First-principles data

DFT (r2SCAN) run on C1 N3 Ti4 (space group Pmmm), at 3 GPa finished: volume = 10 Å³ per atom